First-principles data

At the DFT-r2SCAN level, Ag_Ti in C15 Cr₂Ti (25% Ag substitution) shows a density of states within about 0.4 eV of the Fermi level of 0.968 states/eV per atom.
At the DFT-HSE06 level, V_Zn× (4-fold site) in Zn₃Zr₂ (space group P4/mbm) (supercell of 30 atoms) shows a density of states within about 0.4 eV of the Fermi level of 0.341 states/eV per atom.
According to DFT-r2SCAN, V_Ti× in SnAu₂Ti (space group P4/mmm) (supercell of 32 atoms) has a density of states within about 0.4 eV of the Fermi level of 0.639 states/eV per atom.
According to DFT-HSE06, a neutral La vacancy (11-fold site) in LiLa3Ti4O12 (space group Cm) (40-atom cell) has a density of states within about 0.4 eV of the Fermi level of 0.166 states/eV per atom.
At the TM level, Ba2Ta5O9 (space group P4/mmm) shows a density of states within about 0.4 eV of the Fermi level of 0.153 states/eV per atom.
At the HISS level, P_As (next to 4 Y and 2 Zr) in ZrY₃As₄ (space group Cmmm) (1 out of 16) shows a density of states within about 0.4 eV of the Fermi level of 0.199 states/eV per atom.
According to DFT-HSE06, V_Y× in Au₂YSi₂ (space group I4/mmm) (supercell of 25 atoms) has a density of states within about 0.4 eV of the Fermi level of 0.237 states/eV per atom.
At the rVV10 level, V_Se× (site 1 of 8) in W₂NbTaSe₈ (space group P3m1) (supercell of 36 atoms) shows a density of states within about 0.4 eV of the Fermi level of 0.326 states/eV per atom.
According to DFT-r2SCAN, Ge substituting for Al in Zr5AlPb2 (space group C2/c) (1 in 4) has a density of states within about 0.4 eV of the Fermi level of 0.845 states/eV per atom.
According to DFT-PBEsol, As_Sb in Pt₉Y₂Sb (space group P4/mmm) (1 out of 4) has a density of states within about 0.4 eV of the Fermi level of 0.508 states/eV per atom.
According to r²SCAN+D3(BJ), v_Nb× (site 3 of 3) in VNb₃TaN₅ (space group P3m1) (supercell of 40 atoms) has a density of states within about 0.4 eV of the Fermi level of 0.221 states/eV per atom.
According to r²SCAN+rVV10, AlPdSrBa (space group R3m) has a density of states within about 0.4 eV of the Fermi level of 0.865 states/eV per atom.